Simulation summary

crystal & symmetry & case & method & remark & result \\
\hline
Cu7Cd4As & Pnnm, #58 & r2SCAN structure, axes c < a < b & r²SCAN & - & mean Fermi velocity 6.39 ×10⁵ m/s \\
the gas-phase protolysis Mo(CH2CHCH2)Cp(CO)2 + CH3OH → Mo(CH3O)Cp(CO)2 + CH3CHCH2 & - & - & transition-state theory with Eckart tunneling on ωB97M-V//ωB97X-D3(BJ) & this method missed its lab check on rates; part of the path wasn't followed, so the barrier may be higher & log10 of the reaction probability per collision (100 °C, high-pressure limit) -18.1; log10 of the reaction probability per collision (200 °C, high-pressure limit) -15.5; log10 of the reaction probability per collision (300 °C, high-pressure limit) -13.7; log10 of the reaction probability per collision (400 °C, high-pressure limit) -12.4 \\